Task: estimate the optB88-vdW//rev-vdW-DF2 result for Al(N(CH3)2)2Cp adsorbed on Al/Cu-terminated η2-CuAl(001) (axes b < c < a) (remark: the same calculation in rev-vdW-DF2 missed its lab check; an adsorbate's ring lies on the surface, and has nearly left its metal).
Answer: energy of formation from gaseous Al(N(CH3)2)2Cp -3.39 eV and E_f (vs. Al(s), CH4(g), NH3(g), H2(g)) 5.52 eV

Task: estimate the HSE06 (relaxed in HSE06) result for interstitial Cl in amorphous In-Ga-Zn oxide (In:Ga:Zn = 1:2:1) (at a site where it rests at charge -1 as a chloride ion, with Cl bonded to Ga at 2.39 Å, Zn at 2.43 Å, Fermi level at the conduction band minimum, against ½Cl2) (remark: a learned potential made the glass; not checked against measurements; one site in one model; includes a lasting rearrangement of the glass).
Answer: energy of formation for charge state -1 -0.78 eV

Task: estimate the r2SCAN+rVV10//rev-vdW-DF2 result for Zr(CH3CH(CH2)CH3)F3 adsorbed on Al-terminated D023-ZrAl3(110) (remark: the same calculation in rev-vdW-DF2 missed its lab check).
Answer: E_f (vs. Zr(s), CH4(g), HF(g), H2(g)) -4.76 eV

Q: What does optB88-vdW//rev-vdW-DF2 give for Co(CO)3 adsorbed on the Si-terminated CoSi2(111) surface pre-covered by 5.4 N nm⁻² (A = 1.12 nm²) (remark: the same calculation in rev-vdW-DF2 missed its lab check on clean surfaces; the surface itself rearranges; the layer has a lower arrangement that the search missed; may include a further rebuilding of the surface; the layer is metastable)?
A: The E_f (vs. Co(s), CH4(g), H2O(g), H2(g)) is 3.48 eV.

Q: What does HISS give for the molecular O2 interstitial defect in amorphous GaZnO (Ga/Zn = 5/1) (at the edge of a void, where it stays an S = 1 O2 molecule at net charge 0, neither O attached to a metal, electron chemical potential at the CBM, O2 gas reservoir) (remark: a learned potential made the glass; not checked against measurements, and a related check on crystals missed; without dispersion; one site in one model)?
A: The energy of formation for charge state 0 is 1.05 eV, the energy of formation for charge state -1 is -0.34 eV and the energy of formation for charge state -2 is -1.65 eV.

Task: estimate the r²SCAN result for gallium on the silicon site near the interface of SiO2 on polar-face GaN (3.8 Å into the amorphous SiO2 from interface 2, the N face, (000-1), of GaN against SiO2, at a site bonded to 4 O, Fermi level at the VBM of GaN, against α-Ga and Si) (remark: one site in one model; not checked against measurements).
Answer: formation energy for a defect charge of -1 5.31 eV

Task: estimate the HSE06 result for near-interface In_Hf in an a-HfO2/a-InGa3Zn2O8 stack (site 5.7 Å deep on the a-HfO2 side of interface 2, coordinated by 7 O, EF = E_VBM(a-InGa3Zn2O8), μ_In from tetragonal In and μ_Hf from hcp Hf) (remark: one site in one model; a hybrid's energy for a metal is a doubtful reference; not checked against measurements).
Answer: formation energy for a defect charge of 0 8.23 eV

Q: What does r²SCAN give for interstitial oxygen near the SiO2-on-Si0.75Ge0.25(110) interface, Si0.75Ge0.25 strained to Si (3.3 Å into the amorphous SiO2 from interface 1, bonded to 2 Si at charge 0, bonded to 2 Si at charge -2, Fermi level at the VBM of Si0.75Ge0.25, against O2 molecules) (remark: one site in one model; its rebonding leaves an atom further out short of a bond; not converged with the cell's size; not checked against measurements)?
A: The formation energy for a defect charge of -2 is -1.61 eV.